Computed values

DD-RSH-CAM gives a Sb atom occupying an Al lattice site (Sb(Al)) in CuAu-I Ga0.5Al0.5As (ordered alloy) a d_min(Sb–As), q = +2 of 2.59 Å, a magnitude of the Sb displacement from its lattice site for defect charge +2 of 0.01 Å, a d_min(Sb–As), q = 0 of 2.69 Å, a magnitude of the Sb displacement from its lattice site for defect charge 0 of 0.27 Å, a d_min(Sb–As), q = -1 of 2.67 Å and a magnitude of the Sb displacement from its lattice site for defect charge -1 of 0.95 Å. DD-RSH-CAM gives a Sb atom occupying a Te lattice site (Sb(Te)) in alpha-As2Te3 (4i lattice site, nearest-neighbour shell of 3 As atoms, mean separation 2.82 Å) a d_min(Sb–As), q = -1 of 2.67 Å and a magnitude of the Sb displacement from its lattice site for defect charge -1 of 0.08 Å. DD-RSH-CAM predicts that Sb on In's site in zinc-blende InAs in F-43m (remark: this charge state isn't settled) has a d_min(Sb–As), q = +2 of 2.63 Å and a magnitude of the Sb displacement from its lattice site for defect charge +2 of 0.01 Å.